Calculated properties

Ti3S5O (P31m) / rVV10 (remark: doubtful: the cell and its end members may not have kept one structure) / energy of mixing from TiS2 and TiO2 in the P-3m1 structure: 17.24 meV/atom